First-principles data

Crystal  Symmetry  System  Theory  Remark  Solute-vacancy binding energy (positive if they attract) [eV]
Ir-Al compound IrAl  Pm-3m, no. 221  vacancy-assisted potassium migration, Al-site substitutional–vacancy pair, vacancy also on the Al site  optB86b-vdW on r²SCAN geometries  not checked against measurements; may not be converged with the cell's size  -0.29
NbN (niobium(III) nitride)  P-6m2, no. 187  vacancy-assisted calcium migration, Nb-site substitutional–vacancy pair, vacancy also on the Nb site  optB86b-vdW on r²SCAN geometries  not checked against measurements; a structure wasn't relaxed in its final electronic state  0.71
OsAl  Pm-3m  Sc migration by the vacancy mechanism, starting from Sc on Os's site and a vacancy of Os, whose lowest pair has Sc moved to Al's site  RPBE on r²SCAN geometries  not checked against measurements; the host rearranges differently round the pair and the lone vacancy  0.15
NbSi2 (niobium disilicide)  P6222, no. 180  vacancy-assisted hafnium migration, Nb-site substitutional–vacancy pair, vacancy also on the Nb site  r2SCAN meta-GGA  not checked against measurements  0.13
Mo3Si (trimolybdenum silicide)  Pm-3n, no. 223  vacancy-assisted bismuth migration, Mo-site substitutional–vacancy pair, vacancy also on the Mo site  r2SCAN meta-GGA  not checked against measurements  2.25
TiSi (titanium monosilicide)  Pnma, no. 62  vacancy-assisted palladium migration, Ti-site substitution plus Ti vacancy, b < c < a cell convention  optB86b-vdW on r²SCAN geometries  not checked against measurements  0.41
Mo3Al  Pm-3n  Os migration by the vacancy mechanism, on Mo's site, paired with a vacancy of Mo  optB86b-vdW on r²SCAN geometries  not checked against measurements  0.33
RuAl (ruthenium monoaluminide)  Pm-3m, no. 221  vacancy-assisted scandium migration, begun from Sc on an Ru site and an Ru vacancy, lowest pair configuration with Sc relocated to an Al site  RPBE on r²SCAN geometries  not checked against measurements; the host rearranges differently round the pair and the lone vacancy  0.08
RhSi (rhodium monosilicide)  Pnma, no. 62  vacancy-assisted platinum migration, replacing silicon, paired with a silicon vacancy, b the shortest and c the longest axis  PBEsol on r²SCAN geometries  not checked against measurements  0.39
W2C (tungsten hemicarbide)  P-31m, no. 162  vacancy-assisted hafnium migration, W-site substitutional–vacancy pair, vacancy also on the W site  optB86b-vdW on r²SCAN geometries  not checked against measurements  0.08
ZrN (zirconium(III) nitride)  Fm-3m, no. 225  vacancy-assisted potassium migration, Zr-site substitutional–vacancy pair, vacancy also on the Zr site  PBEsol on r²SCAN geometries  not checked against measurements  0.03
TaN (tantalum(III) nitride)  P-62m, no. 189  vacancy-assisted sodium migration, Ta-site substitutional–vacancy pair, vacancy also on the Ta site  r2SCAN meta-GGA  not checked against measurements; may not be converged with the cell's size  -0.55
TiAl3 (titanium trialuminide)  I4/mmm, no. 139  vacancy-assisted antimony migration, Al-site substitutional–vacancy pair, vacancy also on the Al site  optB86b-vdW on r²SCAN geometries  not checked against measurements  0.38
ZrC (zirconium(IV) carbide)  Fm-3m, no. 225  vacancy-assisted niobium migration, Zr-site substitutional–vacancy pair, vacancy also on the Zr site  r2SCAN meta-GGA  not checked against measurements  0.25
MoN  Pnma  Na migration by the vacancy mechanism, on Mo's site, paired with a vacancy of Mo, axes b < c < a  optB86b-vdW on r²SCAN geometries  not checked against measurements; the perfect host can distort, which makes this less sure; a structure wasn't relaxed in its final electronic state  0.11
TiB2 (titanium diboride)  P6/mmm, no. 191  vacancy-assisted manganese migration, Ti-site substitutional–vacancy pair, vacancy also on the Ti site  optB86b-vdW on r²SCAN geometries  not checked against measurements; may not be converged with the cell's size  0.30